Compound, Space group, Case, Functional, Work function [eV]
WNiBe(010) surface, Pnma, spin polarisation off, r2SCAN, 4.59
FeCo5Ga6, Immm, (100) surface, r2SCAN, 4.74
HfTi2Ni9, P63/mmc, "(10-10) surface, no spin", r2SCAN, 4.94
MnAl₃(221) surface, Pm-3m, -, r2SCAN, 4.11
CaMn₂Ge₂H(112) surface, P4/mmm, -, r2SCAN, 3.93
CaMgAg₂Bi₂(201) surface, P2₁/m, -, r2SCAN+rVV10, 3.59
Cr2P, Pnnm, (100) surface, r2SCAN, 4.71
SmCoSi₂(131) surface, Cmcm, spin polarisation off, r2SCAN, 3.91
Ta₃CoB₃(041) surface, Cmcm, -, r2SCAN, 4.25
NiTh₃N₂(111) surface, Cmcm, spin polarisation off, r2SCAN, 2.59
TiCr₃Al₂(01-12) surface, P-3m1, -, r2SCAN, 4.64
La₂ZnO₂(105) surface, I4/mmm, -, r2SCAN, 2.69
ScPtGa, Pnma, (210) surface, r2SCAN, 3.95
Ru₃Rh(10-10) surface, P6₃/mmc, -, PBEsol, 5.08
MnCo₂Al₄(01-15) surface, R-3m, -, r2SCAN, 4.52
Mn₂Co₄SiAs(110) surface, P2₁/m, -, r2SCAN, 4.59
W₃Al(310) surface, Pm-3n, -, r2SCAN, 4.53
ZrMn₂Ru₃(01-11) surface, P-3m1, -, r2SCAN, 3.99
B2 FeCo(210) surface, Pm-3m, -, r2SCAN, 4.33
La₃MnN₅(101) surface, I4/mcm, -, r2SCAN, 3.13
TaMnAl(010) surface, Imma, -, r2SCAN, 4.01
KBa2RuNb2O9, P63/mmc, (10-10) surface, r2SCAN, 3.55
L10 NiPd(101) surface, -, -, PBEsol, 5.19
Ta₆ReAu(221) surface, Pm-3, -, r2SCAN, 3.93
Li₂PtCu(110) surface, Fm-3m, -, r2SCAN, 3.50
Cu2MnAl-type Fe₂CrGa(311) surface, -, -, PBEsol, 4.12
Cr2CN, P63/mmc, (20-21) surface, r2SCAN, 4.74
MnTiN₂(20-1) surface, P2/c, -, r2SCAN, 2.71
ScCo2Ge, Fm-3m, (110) surface, r2SCAN, 3.90
SrGe₄(10-11) surface, R-3m, -, r2SCAN, 3.72
La₂Pd₁₇(10-10) surface, R-3m, -, r2SCAN, 4.37
mattagamite (CoTe₂), -, (110) surface, r2SCAN, 5.09